Calculated properties

Task: estimate the DFT-r2SCAN result for C interstitial at the asymmetric Σ75 (3 -4 0)/(2 -11 10) grain boundary in bcc Mo (52.2°) (MLIP stability rank 118/140 (rank 1 most stable), solute coverage 0.67 atoms/nm²) (remark: not checked against measurements).
Answer: solute energy relative to that at its most favourable site in bulk Mo (negative values indicate a segregation tendency) -0.23 eV